First-principles data

| crystal | system | theory | remark | magnitude of the difference between its faces' vacuum levels [eV] | change in ionisation energy from the bare film (from the bulk band edge, mean of both faces) [eV] |
|---|---|---|---|---|---|
| T-phase (P42/nmc) ZrO<sub>2</sub> (101) film with 8 layers of metal ions and vacuum on both sides | H<sub>2</sub>O adsorbed on both surfaces at 4 per 45 Å² each, indexed to lattice parameters 3.6, 3.6 and 5.2 Å | r2SCAN+rVV10 | not checked against measurements; sensitive to the arrangement of H | 0.01 | -1.68 |